AK13 gives BaMgB2O5 (C2) (+1% equibiaxial strain in (100)) a calculated electronic band gap of 7.0 eV.

DFT (r2SCAN) gives SnGe$_{7}$Si$_{4}$ (P1, triclinic) a mass density of 4.505 g/cm^3, a mean nearest-neighbour distance of 2.413 Å, a unit-cell edge length a of 6.937 Å, a lattice parameter b of 6.937 Å, a unit-cell parameter c of 6.937 Å and an average nearest-neighbor distance around Ge (CN = 4) of 2.461 Å.

DFT-PBEsol predicts that Sr$_{2}$CaNi$_{3}$Si$_{6}$ (C2/m, monoclinic) has a density of electronic states g(E) within roughly 0.4 eV on either side of the Fermi level of 0.367 states/eV per atom.

LDA (VWN) predicts that BaPbF$_{6}$ (R$\bar{3}$m, rhombohedral) has a calculated electronic band gap of 3.1 eV.